Y3Pd2Ga3Ge (space group P-62m, no. 189) | r²SCAN | interband imaginary permittivity ε″ at 0.5 eV 64 | interband imaginary permittivity ε″ at 0.75 eV 43 | interband imaginary permittivity ε″ at 1 eV 29 | interband imaginary permittivity ε″ at 1.25 eV 23 | interband imaginary permittivity ε″ at 1.5 eV 45 | interband imaginary permittivity ε″ at 2 eV 24
YRuAl4 (space group Pmma) | r²SCAN | interband imaginary permittivity ε″ at 3 eV 15 | interband imaginary permittivity ε″ at 5 eV 9.7